1. ZnSiO3 [Ibam, orthorhombic], tin substitutional on zinc (SnZn), on 1 of 8 sublattice sites: DFT (PBEsol) ΔE_sub 1.32 eV
2. Nb5Te4 [I4/m, tetragonal], sodium substitutional on niobium (NaNb) (12-fold site), on 1 of 15 sublattice sites: hybrid DFT (HSE06) ΔE_sub 2.42 eV
3. RuNaF6 [R-3, rhombohedral], rhodium substitutional on ruthenium (RhRu), on 1 of 4 sublattice sites: DFT (PBEsol) ΔE_sub 2.35 eV
4. Mg3Ru2Ga3 [P-62m], Pt substituting for Ru, 1 in 6: r²SCAN+rVV10 ΔE_sub -0.88 eV
5. AlPtMnTi [F-43m, cubic], tantalum substitutional on titanium (TaTi), on 1 of 8 sublattice sites: DFT (r2SCAN) ΔE_sub 1.36 eV
6. Ga2Zr5Sb [Fmmm, orthorhombic], tin substitutional on antimony (SnSb), on 1 of 4 sublattice sites: MACE-MPA-0 (machine-learned potential) ΔE_sub 0.61 eV
7. Al8TaTi3 [Amm2, orthorhombic], niobium substitutional on titanium (NbTi) (site 1 of 3), on 1 of 9 sublattice sites: PET-MAD-S 1.6 (machine-learned potential) ΔE_sub 0.26 eV
8. Zr3N2 [C2/m], Hf substituting for Zr (site 1 of 2), 1 in 21: DFT (PBEsol) ΔE_sub 0.14 eV
9. Zr3Mg2O8 [C2/m, monoclinic], antimony substitutional on zirconium (SbZr) (site 2 of 2), on 1 of 6 sublattice sites: hybrid DFT (HSE06) (remark: doubtful: it includes the strain energy of another functional's geometry) ΔE_sub 7.78 eV
10. CuMoWNb [F-43m, cubic], cobalt substitutional on copper (CoCu), on 1 of 8 sublattice sites: DFT (r2SCAN) ΔE_sub -0.65 eV
11. HgCd2Te3 [Cc, monoclinic], aluminum substitutional on mercury (AlHg), on 1 of 6 sublattice sites: DFT (PBEsol) (remark: doubtful) ΔE_sub 0.00 eV
12. Tl2CoGeO6 [R3, rhombohedral], tin substitutional on thallium (SnTl) (site 2 of 2), on 1 of 8 sublattice sites: hybrid DFT (HSE06) (remark: doubtful: it includes the strain energy of another functional's geometry) ΔE_sub -2.13 eV